Calculated properties

crystal, symmetry, theory, λ_ep, electron mean free path λ (300 K) [nm]
YNi4Ga, Cmmm, r²SCAN, 0.172, 11.67